PBE predicts that Ce2ReIr3 in P63/mmc has a shear modulus G of 62.3 GPa and an elastic modulus (E) of 169 GPa.